DFT results

We ran r²SCAN ΔSCF on r²SCAN+rVV10 geometries on an O atom (in OS; bonded to S, and to Al of the surface) of reacted SOCl2 (split into OS (on Al and Ni) and 2 × Cl (on Al and Ni)) on bare NiAl(110) surface (areal coverage of 1.08 per square nanometer) (remark: its lab check passed, but had no case like this; other products may be lower) and found that its EB(O 1s) (EF = 0, calibrated to one experimental line) is 529.96 eV.
When an O atom (bonded to C, and to W of the surface) of intact adsorbed Mo(CO)6 on clean W(110) surface (areal coverage of 0.88 per square nanometer) is calculated with PBEsol ΔSCF on r²SCAN+rVV10 geometries (remark: its lab check passed, but had no case like this; at best metastable, as a reacted form is lower), the EB(O 1s) (EF = 0, calibrated to one experimental line) is 530.80 eV.
We ran RPBE ΔSCF on r²SCAN+rVV10 geometries on an O atom (bonded to C) of intact adsorbed CO on bare TiN(100) surface (areal coverage of 0.86 per square nanometer) (remark: its lab check passed, but had no case like this) and found that its EB(O 1s) (EF = 0, calibrated to one experimental line) is 532.98 eV.
We ran PBEsol ΔSCF on r²SCAN+rVV10 geometries on a surface O atom (bonded to H and Si, and to Zr of the adsorbate; 0.2 Å above the adsorbate-free surface's top heavy atom) beside intact adsorbed ZrBr4 on α-cristobalite SiO2 (101) with silanol number αOH = 4.9 nm⁻² (single silanols) (areal coverage of 0.61 per square nanometer) (remark: its lab check passed, but had no case like this) and found that its O 1s XPS binding energy referred to the vacuum level of the surface before adsorption and calibrated to a single measured peak is 539.70 eV and its O 1s core-level shift with respect to the substrate line is 1.76 eV.
When a surface O atom (bonded to 3 Ir, and to Zr of the adsorbate; 0.1 Å above the adsorbate-free surface's top heavy atom) beside intact adsorbed Zr(NMe2)4 on (111) surface of iridium with 25% of its fcc hollows occupied by oxygen in a 2×2 superstructure (areal coverage of 0.98 per square nanometer) is calculated with r²SCAN ΔSCF on r²SCAN+rVV10 geometries (remark: its lab check passed, but had no case like this), the EB(O 1s) (EF = 0, calibrated to one experimental line) is 530.33 eV.
We ran HSE06 ΔSCF on r²SCAN+rVV10 geometries on an O atom (bonded to C; accepting an H bond from O) of gaseous hexafluoroacetylacetone (enol) (Hhfac) (isolated molecule) and found that its EB(O 1s) (E_vac = 0, calibrated to one experimental line) is 538.91 eV and its oxygen 1s core-electron binding energy shift (ΔCEBE) from O bonded to 2 H in gaseous H2O is -0.99 eV.
When an O atom (in C5O5W; bonded to C, and to Co of the surface; O-C 1.21 Å, O-surface Co 2.15 Å) of reacted W(CO)6 (split into C5O5W (on Co) and CO (on Co)) on clean Co(0001) surface (areal coverage of 1.19 per square nanometer) is calculated with PBEsol ΔSCF on r²SCAN+rVV10 geometries (remark: its lab check passed, but had no case like this; other products may be lower), the EB(O 1s) (EF = 0, calibrated to one experimental line) is 531.47 eV.
We ran PBEsol ΔSCF on r²SCAN geometries on an O atom (bonded to 1 Al at 1.80 Å, 1 W at 2.01 Å and 1 Zr at 2.20 Å; bonded to the added Al; 1.9 Å into the orthorhombic Hf0.5Zr0.5O2 from the electrode's outer plane that the polarization points towards) at Al on Zr's site (3.1 Å into the orthorhombic Hf0.5Zr0.5O2 from the electrode's outer plane that the polarization points towards) in a stack of W(001)/orthorhombic Hf0.5Zr0.5O2/W(001) stack with 6.0 extra O atoms per nm² (remark: atoms' shifts narrowly missed their lab check; one small model of the interface; the stack has a lower, rebuilt form; the oxide's binding energies are probably too high) and found that its EB(O 1s) relative to EF, calibrated to one measured peak is 530.39 eV.
When an O atom (in O2Ru; bonded to Ru, and to Ru of the surface) of reacted RuO4 (split into O2Ru (on Ru) and 2 × O (on Ru)) on Ru(0001), with a quarter layer of O in hcp hollows (2×2) (coverage 0.99 per nm²) is calculated with RPBE ΔSCF on r²SCAN+rVV10 geometries (remark: its lab check passed, but had no case like this; other products may be lower), the EB(O 1s) (EF = 0, calibrated to one experimental line) is 529.89 eV.
We ran PBEsol ΔSCF on r²SCAN geometries on an O atom (bonded to 1 Si at 1.66 Å and 2 Hf at 2.09 to 2.17 Å; bonded to the added Si; 3.9 Å into the amorphous HfO2 from the electrode's outer plane) at Si on Hf's site (3.1 Å into the amorphous HfO2 from the electrode's outer plane) in a stack of a-HfO2 between two TiN(001) contacts (5.2 extra O/nm²) (remark: atoms' shifts narrowly missed their lab check; one small model of the interface; the stack has a lower, rebuilt form; the oxide's binding energies are probably too high) and found that its EB(O 1s) relative to EF, calibrated to one measured peak is 530.50 eV.
We ran LAK ΔSCF on r²SCAN geometries on an O atom (bonded to 2 Si at 1.70 Å and 1 Ta at 2.72 Å; 2.6 Å into the amorphous SiO2 from the electrode's outer plane) in a stack of a-SiO2 between two TaN(001) contacts (4.0 extra O/nm²) (remark: atoms' shifts narrowly missed their lab check; one small model of the interface; the oxide's binding energies are probably too high) and found that its EB(O 1s) relative to EF, calibrated to one measured peak is 532.97 eV.
We ran PBEsol ΔSCF on r²SCAN+rVV10 geometries on a surface O atom (bonded to 3 Hf; 3.9 Å below the adsorbate-free surface's top heavy atom) beside intact adsorbed Si(OEt)4 on non-crystalline HfO2 carrying 6.7 OH per nm² of surface (areal coverage of 0.84 per square nanometer) (remark: its lab check passed, but had no case like this; one small patch, and a learned potential made the glass; a bond of the surface opens) and found that its O 1s XPS binding energy referred to the vacuum level of the surface before adsorption and calibrated to a single measured peak is 534.27 eV and its O 1s core-level shift with respect to the substrate line is -0.24 eV.
We ran HSE06 ΔSCF on r²SCAN+rVV10 geometries on a surface O atom (bonded to 3 Zr, and to Hf of the adsorbate; 0.9 Å below the adsorbate-free surface's top heavy atom) beside the adsorbed product of the step O-Hf(C5H5)(NMe2)2* + H2O → O-Hf(C5H5)(NMe2)(OH)* + HNMe2 (earlier: HfCp(NMe2)3 binds at O-H and loses NMe2 as HNMe2) on (-111)-oriented monoclinic ZrO2 after surface hydroxylation (4.5 × 10¹⁴ OH/cm² in bridging sites) (areal coverage of 0.75 per square nanometer) (remark: its lab check passed, but had no case like this; the product may have lower forms) and found that its O 1s XPS binding energy referred to the vacuum level of the surface before adsorption and calibrated to a single measured peak is 534.71 eV and its O 1s core-level shift with respect to the substrate line is 0.07 eV.
When an O atom (bonded to 2 Si of the surface) of reacted O3 (split into O (on Si) and O2 (on Ge and Si)) on Si0.5Ge0.5(100)-(2×1), with one H on each dimer atom (coverage 0.82 per nm²) is calculated with PBEsol ΔSCF on r²SCAN+rVV10 geometries (remark: one random arrangement of the alloy; other products may be lower), the O 1s XPS binding energy referred to the vacuum level of the surface before adsorption and calibrated to a single measured peak is 536.02 eV.
When an O atom (bonded to H and C, and to Ta of the surface; donating an H bond to O) of intact adsorbed hexafluoroacetylacetone (enol) on bare cubic TaN(100), distorted (coverage 0.65 per nm²) is calculated with PBEsol ΔSCF on r²SCAN+rVV10 geometries (remark: its lab check passed, but had no case like this; the thin slab distorts; the surface is metastable, as it has a lower form; the slab is probably too thin, so it may be 0.4 eV off), the EB(O 1s) (EF = 0, calibrated to one experimental line) is 533.71 eV.
When a surface O atom (bonded to 2 Al, and to Si of the adsorbate; 0.3 Å below the adsorbate-free surface's top heavy atom; one of 2 alike) beside reacted SiCl4 (split into Cl2Si (on O) and 2 × Cl (on Al)) on bare, unpassivated amorphous Al2O3 (areal coverage of 0.90 per square nanometer) is calculated with PBEsol ΔSCF on r²SCAN+rVV10 geometries (remark: its lab check passed, but had no case like this; one small patch, and a learned potential made the glass; other products may be lower), the O 1s XPS binding energy referred to the vacuum level of the surface before adsorption and calibrated to a single measured peak is 538.56 eV and the O 1s core-level shift with respect to the substrate line is 1.67 eV.